Formula & System & Method & Shortest bond length from Ba to the ligand's carbonyl O [Å] & Longest bond length from Ba to the ligand's carbonyl O [Å] & Shortest Ba–O(water) distance [Å] & Longest Ba–O(aqua) distance [Å] \\
\hline
aqueous-phase [Ba(C5H7O2)(H2O)7]+ & distorted capped square antiprismatic, singlet, ligand bound by 2 carbonyl O; ligand, in any protonation state: acetylacetonate & B3LYP-D4/C-PCM with no outer waters & 2.702 & 2.737 & 2.818 & 2.999 \\